Calculated properties

[transition-state theory on RPBE//r²SCAN+rVV10] (0001) facet of LaF₃, ligand transfer F* + SiBr(CH3)3 → Br* + SiF(CH3)3, which hands Br to a top La atom (originally bonded to 9 F), 1.33 nm² surface cell (remark: r2SCAN+rVV10 missed its lab check on barriers): log10 of the rate per vacant site in s⁻¹ for barrier crossing from the gas phase, 1 Torr and 150 °C = -19.4, log10 of the rate per vacant site in s⁻¹ for barrier crossing from the gas phase, 1 Torr and 250 °C = -15.8, log10 of the rate per vacant site in s⁻¹ for barrier crossing from the gas phase, 1 Torr and 350 °C = -13.3
[transition-state theory on HSE06-D3(BJ)//r²SCAN+rVV10] hydrogen-passivated Si(100)-2×1 surface with one H bonded to each dimer Si atom, reaction Si-H* + PCl3 → Si-PCl2* + HCl (ligand exchange on a hydrogen-ended surface), 1.18 nm² supercell (remark: not checked against measurements; a lower path may exist): base-10 logarithm of the forward reaction rate (s⁻¹ per vacant site) for the gaseous reactant at 1 Torr and 100 °C = -19.0, base-10 logarithm of the forward reaction rate (s⁻¹ per vacant site) for the gaseous reactant at 1 Torr and 200 °C = -14.6, base-10 logarithm of the forward reaction rate (s⁻¹ per vacant site) for the gaseous reactant at 1 Torr and 300 °C = -11.7, base-10 logarithm of the forward reaction rate (s⁻¹ per vacant site) for the gaseous reactant at 1 Torr and 400 °C = -9.6, log10(kf/s⁻¹) at 100 °C starting from the adsorbed pre-reaction complex = -13.0, log10(kf/s⁻¹) at 200 °C starting from the adsorbed pre-reaction complex = -7.5
[transition-state theory on rev-vdW-DF2//r²SCAN+rVV10] (100) surface of β-ZrF₄ with one ZrF₄ unit added, ligand transfer F* + NbCl5 → Cl* + NbFCl4, which hands Cl to the added Zr atom (originally bonded to 6 F), 1.54 nm² surface cell (remark: r2SCAN+rVV10 missed its lab check on barriers; a higher saddle may lie on the way; a lower path may exist; the products lie above the transition state): log10 of the rate per vacant site in s⁻¹ for barrier crossing from the gas phase, 1 Torr and 150 °C = 3.7, log10 of the rate per vacant site in s⁻¹ for barrier crossing from the gas phase, 1 Torr and 250 °C = 2.8, log10 of the rate per vacant site in s⁻¹ for barrier crossing from the gas phase, 1 Torr and 350 °C = 2.3, log10 of the rate coefficient in s⁻¹ for crossing the activation barrier from the adsorbed state, 150 °C = 10.2, log10 of the rate coefficient in s⁻¹ for crossing the activation barrier from the adsorbed state, 250 °C = 10.7, log10 of the rate coefficient in s⁻¹ for crossing the activation barrier from the adsorbed state, 350 °C = 11.0
[transition-state theory on HSE06-D3(BJ)//r²SCAN+rVV10] InN(101̄0) surface without adsorbates, reaction SiH4(g) → SiH3* + H* (dissociative adsorption; SiH3 goes to the In atom and H to the N atom) at two top atoms that face each other across a trough (bare In and bare N), 1.61 nm² surface cell (remark: r2SCAN+rVV10 missed its lab check on barriers; a lower path may exist): log₁₀ of the rate of crossing the barrier from the gas, per free site, in s⁻¹, at p = 1 Torr and T = 400 °C = 4.2, log₁₀ of the rate of crossing the barrier from the gas, per free site, in s⁻¹, at p = 1 Torr and T = 550 °C = 4.1, log₁₀ of the rate of crossing the barrier from the gas, per free site, in s⁻¹, at p = 1 Torr and T = 700 °C = 4.0, lg(k/s⁻¹), adsorbed state → TS, at 400 °C = 9.7, lg(k/s⁻¹), adsorbed state → TS, at 550 °C = 10.2, lg(k/s⁻¹), adsorbed state → TS, at 700 °C = 10.6
[transition-state theory on RPBE//r²SCAN+rVV10] ML WS₂, etch step O3(g) → O (on 1 S) + O2 (near the surface, with no covalent bond to it) (O3 breaking its O-O bond), 1.39 nm² surface cell (remark: not checked against measurements; a spin crossing wasn't calculated): log10 of the rate per vacant site in s⁻¹ for barrier crossing from the gas phase, 1 Torr and 25 °C = -12.4, log10 of the rate per vacant site in s⁻¹ for barrier crossing from the gas phase, 1 Torr and 250 °C = -5.8, log10 of the rate per vacant site in s⁻¹ for barrier crossing from the gas phase, 1 Torr and 600 °C = -2.1
[transition-state theory on HSE06-D3(BJ)//r²SCAN+rVV10] a-Si₂N₂O with coverages of 1.7 nm⁻² for NH₂, 3.4 nm⁻² for OH and 3.4 nm⁻² for NH, etch step (*N)(*O)2Si(NH2) + H2O(g) → (*N)(*O)Si(NH2)(OH) + *OH (H2O breaking the Si-O back bond), reacting Si: initial d(Si-O) = 1.63, 1.64 Å, d(Si-N) = 1.71, 1.72 Å, 1.63 Å bond broken, 1.18 nm² supercell (remark: r2SCAN+rVV10 missed its lab check on barriers; a higher saddle may lie on the way; its edge-sharing tetrahedra may be unusually reactive; one patch of a glass that a learned potential made; one site of one small amorphous model; the surface is metastable, as it has a lower form): base-10 logarithm of the reaction rate in s⁻¹ per unoccupied site, starting from the gaseous reactant at 1 Torr and 250 °C = -5.8, base-10 logarithm of the reaction rate in s⁻¹ per unoccupied site, starting from the gaseous reactant at 1 Torr and 600 °C = -2.7, log₁₀[k(25 °C)/s⁻¹] for reaction from the adsorbed complex = -13.9, log₁₀[k(250 °C)/s⁻¹] for reaction from the adsorbed complex = -2.6, log₁₀[k(600 °C)/s⁻¹] for reaction from the adsorbed complex = 3.4
[transition-state theory on rev-vdW-DF2//r²SCAN+rVV10] clean (0001) surface of AlN with aluminum adatoms in a 2×2 pattern, reaction PH3(g) → PH2* + H* (dissociative adsorption; PH2 goes to the Al rest atom and H to the Al adatom) at an adatom and the nearest rest atom (bare Al and bare Al), 1.00 nm² supercell (remark: r2SCAN+rVV10 missed its lab check on barriers; a lower path may exist; one fragment hasn't reached its own site): base-10 logarithm of the forward reaction rate (s⁻¹ per vacant site) for the gaseous reactant at 1 Torr and 1350 °C = 4.4, base-10 logarithm of the forward reaction rate (s⁻¹ per vacant site) for the gaseous reactant at 1 Torr and 1600 °C = 4.3, log10(kf/s⁻¹) at 1100 °C starting from the adsorbed pre-reaction complex = 11.3, log10(kf/s⁻¹) at 1350 °C starting from the adsorbed pre-reaction complex = 11.6, log10(kf/s⁻¹) at 1600 °C starting from the adsorbed pre-reaction complex = 11.8
[transition-state theory on RPBE//r²SCAN+rVV10] hydroxylated anatase TiO2(001), with 4.7 terminal OH per nm², reaction O-Ti(NMe2)3* + O3 → O-Ti(NMe2)2(NMeCH2-OOOH)* (oxidant's insertion; following O-H* + Ti(NMe2)4 → O-Ti(NMe2)3* + HNMe2; the grafted Ti is bonded to one O of the surface), 1.28 nm² cell (remark: not checked against measurements; one determinant describes ozone poorly; the starting surface has a lower form): log₁₀ of the rate of crossing the barrier from the gas, per free site, in s⁻¹, at p = 1 Torr and T = 300 °C = 0.2, log₁₀ of the rate of crossing the barrier from the gas, per free site, in s⁻¹, at p = 1 Torr and T = 400 °C = 0.4
[transition-state theory on RPBE//r²SCAN+rVV10] hydroxylated β-Ga₂O₃(010) surface (5.8 terminal OH nm⁻², 5.8 bridging OH nm⁻²), reaction OH* + H2O2 → OOH* + H2O (surface group's replacement), 1.37 nm² surface cell (remark: not checked against measurements; the products lie above the transition state): log₁₀ of the rate of crossing the barrier from the gas, per free site, in s⁻¹, at p = 1 Torr and T = 300 °C = -0.1, log₁₀ of the rate of crossing the barrier from the gas, per free site, in s⁻¹, at p = 1 Torr and T = 400 °C = 0.0, lg(k/s⁻¹), adsorbed state → TS, at 100 °C = 8.2, lg(k/s⁻¹), adsorbed state → TS, at 200 °C = 9.1, lg(k/s⁻¹), adsorbed state → TS, at 300 °C = 9.7, lg(k/s⁻¹), adsorbed state → TS, at 400 °C = 10.1
[transition-state theory on rev-vdW-DF2//r²SCAN+rVV10] β-Si₃N₄(0001) with respective NH₂ and NH surface densities of 6.0 and 6.0 nm⁻², reaction N-ZrCl2(NH2)* + NH3 → N-ZrCl(NH2)2* + HCl (co-reactant's ligand exchange; following N-H* + ZrCl4 → N-ZrCl3* + HCl and then N-ZrCl3* + NH3 → N-ZrCl2(NH2)* + HCl; the grafted Zr is bonded to one N and three NH2 of the surface), 1.50 nm² supercell (remark: r2SCAN+rVV10 missed its lab check on barriers; the products lie above the transition state): base-10 logarithm of the forward reaction rate (s⁻¹ per vacant site) for the gaseous reactant at 1 Torr and 100 °C = -5.0, base-10 logarithm of the forward reaction rate (s⁻¹ per vacant site) for the gaseous reactant at 1 Torr and 200 °C = -3.6, base-10 logarithm of the forward reaction rate (s⁻¹ per vacant site) for the gaseous reactant at 1 Torr and 300 °C = -2.6, base-10 logarithm of the forward reaction rate (s⁻¹ per vacant site) for the gaseous reactant at 1 Torr and 400 °C = -2.0, log10(kf/s⁻¹) at 100 °C starting from the adsorbed pre-reaction complex = -1.1, log10(kf/s⁻¹) at 200 °C starting from the adsorbed pre-reaction complex = 1.4
[transition-state theory on rev-vdW-DF2//r²SCAN+rVV10] clean Ge(001)-2×1, reaction Si2H6(g) → Si2H5* + H* (dissociative adsorption; Si2H5 goes to the P atom and H to the Ge atom) at the two atoms of one dimer (bare Ge and bare P), 2.56 nm² cell (remark: r2SCAN+rVV10 missed its lab check on barriers): log₁₀ of the rate of crossing the barrier from the gas, per free site, in s⁻¹, at p = 1 Torr and T = 300 °C = 0.8, log₁₀ of the rate of crossing the barrier from the gas, per free site, in s⁻¹, at p = 1 Torr and T = 400 °C = 0.9, log₁₀ of the rate of crossing the barrier from the gas, per free site, in s⁻¹, at p = 1 Torr and T = 500 °C = 1.0, lg(k/s⁻¹), adsorbed state → TS, at 300 °C = 8.3, lg(k/s⁻¹), adsorbed state → TS, at 400 °C = 8.8, lg(k/s⁻¹), adsorbed state → TS, at 500 °C = 9.2
[transition-state theory on HSE06-D3(BJ)//r²SCAN+rVV10 with a CCSD(T) cluster correction] H-covered Ge(001)-2×1, reaction SnCl2(g) + H* → SnHCl2* (insertion in a surface bond) at a surface Ge atom, 2.56 nm² cell (remark: not checked against measurements; a lower path may exist): log₁₀ of the rate of crossing the barrier from the gas, per free site, in s⁻¹, at p = 1 Torr and T = 300 °C = -5.8, log₁₀ of the rate of crossing the barrier from the gas, per free site, in s⁻¹, at p = 1 Torr and T = 400 °C = -4.7, log₁₀ of the rate of crossing the barrier from the gas, per free site, in s⁻¹, at p = 1 Torr and T = 500 °C = -3.9, lg(k/s⁻¹), adsorbed state → TS, at 300 °C = -0.8, lg(k/s⁻¹), adsorbed state → TS, at 400 °C = 1.3, lg(k/s⁻¹), adsorbed state → TS, at 500 °C = 2.8
[transition-state theory on rev-vdW-DF2//r²SCAN+rVV10] fluorinated m-HfO₂(1̄11) with 18.3 F/nm², ligand transfer F* + CCl4 → Cl* + CFCl3, which hands Cl to a top Hf atom (originally bonded to 5 F and 3 O), 1.31 nm² surface cell (remark: r2SCAN+rVV10 missed its lab check on barriers; a lower path may exist; the products lie above the transition state; the starting site has a lower form; the surface is metastable, as it has a lower form): log10 of the rate per vacant site in s⁻¹ for barrier crossing from the gas phase, 1 Torr and 150 °C = -8.3, log10 of the rate per vacant site in s⁻¹ for barrier crossing from the gas phase, 1 Torr and 250 °C = -6.4, log10 of the rate per vacant site in s⁻¹ for barrier crossing from the gas phase, 1 Torr and 350 °C = -5.1, log10 of the rate coefficient in s⁻¹ for crossing the activation barrier from the adsorbed state, 150 °C = -1.1, log10 of the rate coefficient in s⁻¹ for crossing the activation barrier from the adsorbed state, 250 °C = 1.4, log10 of the rate coefficient in s⁻¹ for crossing the activation barrier from the adsorbed state, 350 °C = 3.1
[transition-state theory on r²SCAN+rVV10] unpassivated, adsorbate-free Ge(001) surface, 2×1, reaction H2O(g) → OH* + H* (dissociative adsorption; OH goes to the Ge atom and H to the Sn atom) at the two atoms of one dimer (bare Ge and bare Sn), 2.56 nm² surface cell (remark: this method missed its lab check on barriers): log₁₀ of the rate of crossing the barrier from the gas, per free site, in s⁻¹, at p = 1 Torr and T = 300 °C = -1.6, log₁₀ of the rate of crossing the barrier from the gas, per free site, in s⁻¹, at p = 1 Torr and T = 400 °C = -1.0, log₁₀ of the rate of crossing the barrier from the gas, per free site, in s⁻¹, at p = 1 Torr and T = 500 °C = -0.6, lg(k/s⁻¹), adsorbed state → TS, at 300 °C = 3.2, lg(k/s⁻¹), adsorbed state → TS, at 400 °C = 4.5, lg(k/s⁻¹), adsorbed state → TS, at 500 °C = 5.5
[transition-state theory on RPBE//r²SCAN+rVV10] amorphous AlOF, ligand transfer F* + HBr → Br* + HF, which hands Br to a top Al atom (originally bonded to 4 F and 2 O), 1.39 nm² cell (remark: r2SCAN+rVV10 missed its lab check on barriers; a higher saddle may lie on the way; one site of one small amorphous model; the barrier may be largely the molecule's release from another site; the starting site has a lower form): log10 of the rate per vacant site in s⁻¹ for barrier crossing from the gas phase, 1 Torr and 150 °C = -8.7, log10 of the rate per vacant site in s⁻¹ for barrier crossing from the gas phase, 1 Torr and 250 °C = -6.7, log10 of the rate per vacant site in s⁻¹ for barrier crossing from the gas phase, 1 Torr and 350 °C = -5.3
[transition-state theory on rev-vdW-DF2//r²SCAN+rVV10] a-SiO₂ (4.1 F/nm²), etch step (*O)SiF3 + CHF3(g) → *OCHF2 + SiF4(g) (CHF3 breaking the last Si-O back bond; once the site has reacted with 2 HF), Si site with initial Si-F bond lengths of 1.56, 1.57 and 1.57 Å and Si-O of 1.60 Å, cleavage of the 1.60 Å bond, 1.45 nm² surface cell (remark: r2SCAN+rVV10 missed its lab check on barriers; a lower path may exist; one patch of a glass that a learned potential made; one site of one small amorphous model; the surface is metastable, as it has a lower form): base-10 logarithm of the reaction rate in s⁻¹ per unoccupied site, starting from the gaseous reactant at 1 Torr and 25 °C = -44.9, base-10 logarithm of the reaction rate in s⁻¹ per unoccupied site, starting from the gaseous reactant at 1 Torr and 250 °C = -25.2, base-10 logarithm of the reaction rate in s⁻¹ per unoccupied site, starting from the gaseous reactant at 1 Torr and 600 °C = -14.5, log₁₀[k(25 °C)/s⁻¹] for reaction from the adsorbed complex = -38.3, log₁₀[k(250 °C)/s⁻¹] for reaction from the adsorbed complex = -17.2, log₁₀[k(600 °C)/s⁻¹] for reaction from the adsorbed complex = -5.9